## Sb-doped 4H-SiC (P6₃mc, 3.0×10²¹ cm⁻³, 6.25% of Si sites substituted), periodic neutral impurity centers of 3m symmetry, pseudo-cubic site with a first shell of 4 C, pristine r2SCAN lattice vectors, non-SOC calculation
r2SCAN results
remark: the same calculation in HSE06 missed its lab check; another form is close in energy, and other methods may prefer it
rigid-band electron optical effective mass of the undoped host at equal carrier density: 0.509 m_0
unscreened plasma energy of the undoped host in the rigid-band approximation at the same electron concentration: 2.86 eV

## F-43m SiGe host with phosphorus incorporated at 0.926% of the germanium lattice positions (2.2×10²⁰ cm⁻³), non-SOC calculation, ordered alloy host at its undoped r2SCAN lattice constants, periodic neutral impurity array
r2SCAN results
remark: the same calculation in HSE06 missed its lab check
rigid-band electron optical effective mass of the undoped host at equal carrier density: 0.315 m_0
unscreened plasma energy of the undoped host in the rigid-band approximation at the same electron concentration: 0.974 eV

## 2H-WS₂ (space group P63/mmc) doped with 2.3×10²¹ cm⁻³ phosphorus occupying 6.25% of the sulfur sites, layered bulk crystal, periodic neutral dopants, pristine r2SCAN+rVV10 cell, no SOC
r²SCAN on r²SCAN+rVV10 geometries results
remark: the same calculation in HSE06 missed its lab check
optical m* (undoped host, RBA, same hole density p): 0.852 m_0
unscreened free-carrier plasma energy from rigid emptying of the undoped host's valence bands to the same hole concentration: 1.93 eV

## P-4m2 Si₃Ge doped with 1.5×10²¹ cm⁻³ As (4.17% of the Si sites), ordered alloy, periodic array of neutral dopants, site beside 2 Si and 2 Ge, at the undoped r2SCAN lattice, site symmetry mm2, no spin-orbit coupling
LAK on r²SCAN geometries results
remark: the same calculation in HSE06 missed its lab check; another form is close in energy, and other methods may prefer it
rigid-band electron optical effective mass of the undoped host at equal carrier density: 0.473 m_0
unscreened plasma energy of the undoped host in the rigid-band approximation at the same electron concentration: 2.10 eV

## 2H-MoS₂ (space group P63/mmc) doped with 2.3×10²¹ cm⁻³ bromine occupying 6.25% of the sulfur sites, layered bulk crystal, periodic neutral dopants, pristine r2SCAN+rVV10 cell, no SOC
HSE06 on r²SCAN+rVV10 geometries results
remark: this method missed its lab check
rigid-band electron optical effective mass of the undoped host at equal carrier density: 0.759 m_0
unscreened plasma energy of the undoped host in the rigid-band approximation at the same electron concentration: 2.05 eV

## As-substituted Si₃Ge (P-4m2, 2.08% of Si atoms replaced, dopant density 7.5×10²⁰ cm⁻³), ordered alloy, periodic array of neutral dopants, site beside 2 Si and 2 Ge, at the undoped r2SCAN lattice, site symmetry mm2, no spin-orbit coupling
TASK on r²SCAN geometries results
remark: the same calculation in HSE06 missed its lab check; another form is close in energy, and other methods may prefer it; the sampled k-points may miss some valleys
electron optical effective mass (undoped host, same electron concentration, jellium background): 0.432 m_0
intraband plasma frequency of the pure host at equal electron doping with a homogeneous neutralizing background: 1.55 eV

## F-43m SiGe host with boron incorporated at 1.56% of the germanium lattice positions (3.7×10²⁰ cm⁻³), non-SOC calculation, ordered alloy host at its undoped r2SCAN lattice constants, periodic neutral impurity array
TASK on r²SCAN geometries results
remark: the same calculation in HSE06 missed its lab check
optical m* (undoped host, RBA, same hole density p): 0.273 m_0
unscreened free-carrier plasma energy from rigid emptying of the undoped host's valence bands to the same hole concentration: 1.36 eV

## 4H polytype of SiC (P6₃mc) in which antimony occupies 0.781% of the silicon sites (3.8×10²⁰ dopants per cm³), ordered array of neutral impurities on hexagonal (h) sites, 4 nearest-neighbor C, pure host's r2SCAN lattice, local symmetry 3m, spin-orbit coupling neglected
LAK on r²SCAN geometries results
remark: the same calculation in HSE06 missed its lab check; another form is close in energy, and other methods may prefer it
rigid-band electron optical effective mass of the undoped host at equal carrier density: 0.422 m_0
unscreened plasma energy of the undoped host in the rigid-band approximation at the same electron concentration: 1.11 eV